Computed values

TaAu₅ in P6̄2m
functional: EAM (force field)
cell volume per atom: 17.5 Å³/atom

InPbO₃ in P3̄1m
functional: MACE-MPA-0 (machine-learned potential)
cell volume per atom: 19.3 Å³/atom

MgCdHgS₃ in Imm2
functional: PBEsol
cell volume per atom: 24.2 Å³/atom

ordered Hf₀.₅Zr₀.₅O₂ in I4̄m2, -0.75% biaxial strain in the (001) plane
functional: r2SCAN
cell volume per atom: 14.0 Å³/atom

Ag₂CdSiSe₄ in I4̄2m
functional: r2SCAN
cell volume per atom: 25.7 Å³/atom

TaRhNi₂ in P4/mmm
functional: SevenNet-l3i5 (machine-learned potential)
cell volume per atom: 13.4 Å³/atom

ordered Si₀.₅Ge₀.₅N in Pmn2₁
functional: PET-OMat-S (machine-learned potential)
cell volume per atom: 13.9 Å³/atom

Al₅P₃NSb in R3m
functional: BLYP
cell volume per atom: 21.1 Å³/atom